HSE06@PBE predicts that α-ZnSO4 (+0.8% uniaxial strain along [010]) has a calculated direct gap Eg,dir of 6.241 eV.